Computed values

TlHf2S4 (Pnma), (001) surface | r2SCAN meta-GGA | work function φ: 3.76 eV
Fe₂Co₉Ru(0001) surface (No. 164) | r2SCAN meta-GGA | work function φ: 5.10 eV
FeSi-type CoSi(110) surface, no spin | r2SCAN meta-GGA | work function φ: 5.06 eV [experiment: CoSi (P213): work function 4.87 eV (polycrystal)]
YCoSi₂(111) surface (No. 63), no spin | r2SCAN meta-GGA | work function φ: 4.25 eV
MnAuSe₂(213̄0) surface (No. 194) | r2SCAN meta-GGA | work function φ: 5.21 eV
CsPt₃In₄Ga(0001) surface (No. 191) | r²SCAN+rVV10 | work function φ: 1.81 eV
ThRuInH₂(101̄2) surface (No. 194) | DFT (PBEsol) | work function φ: 3.81 eV
corundum-type V₂O₃(011̄2) surface (No. 167) | r2SCAN meta-GGA | work function φ: 3.88 eV [experiment: V2O3 (R-3c): work function 4.9 eV (average for clean surface)]